Calculated properties

At the GGA-PBEsol level, ordered Sc₁.₅Al₀.₅YN₃ (C2/m, monoclinic) shows an average distance from the Y site to its 6 nearest neighbors of 2.352 Å.
At the GGA-PBE level, indium monoantimonide (Pmmn, orthorhombic) (-2.25% [100] uniaxial strain) shows an electronic density of states near the Fermi level (within about 0.2 eV) of 0.412 states/eV per atom.
According to PET-OMAD-S (machine-learned potential), TaNbAsP (Pmm2) (+1.6% uniaxial strain along [010]) has an E(ε) − E(0) of 2.238 meV atom⁻¹ and an applied uniaxial stress (σ > 0 for tension) of 2.824 GPa.
At the LDA level, the mercury aluminum telluride HgAl₂Te₄ (I-4, tetragonal) shows an electron band mass of 0.25 mₑ.
At the r²SCAN level, ordered Ba₀.₅Sr₀.₅Hf₀.₅Zr₀.₅O₃ (F-43m, cubic) (+1% (001) biaxial strain) shows a volume per atom of 15 A^3/atom.
According to HSE03, L12 Pd₃Sn has a calculated Eg of 0.0 eV.
According to r²SCAN, ZnGaAlO4 (Imma) has a maximum first-shell bond length around oxygen of 1.998 Å.
At the PET-OMat-S+D3(BJ) (machine-learned potential) level, ordered BiTe₀.₅Se₀.₅ (P3m1, trigonal) (+2% (0001) biaxial strain) shows a volume per atom of 32 A^3/atom.